Calculated properties

Calculations on a Zn atom (bonded to 4 O; 3.02 Å from the defect) at an O vacancy (charge +2; the missing O was bonded to 2 Ga and 1 Zn; nearest metals Ga at 2.2 Å, Zn at 2.3 Å, Ga at 2.6 Å, Zn at 3.0 Å and Ga at 3.3 Å) in amorphous InGaZnO4 of low density (5.24 g/cm³) with r²SCAN (remark: such values missed their lab check; a learned potential made the glass; the structure isn't a minimum in HSE06; includes a lasting rearrangement of the glass) yield a ⁶⁷Zn quadrupole coupling C_Q (eQV_zz/h) of 17.0 MHz and an EFG asymmetry parameter η of 0.76.